Calculated properties

| Compound | Symmetry | System | Functional | Result |
|---|---|---|---|---|
| Mo2WSn2S10 | P1, No. 1 | - | DFT-HSE06 | calculated widest band gap in the vicinity of the Fermi level 0.753 eV; calculated occupied-unoccupied gap 0.753 eV |
| GaRbP | C2/m, No. 12 | neutral interstitial P, 36-atom cell, from the pure elements | PET-OMat-S (machine-learned potential) | energy of formation 1.08 eV |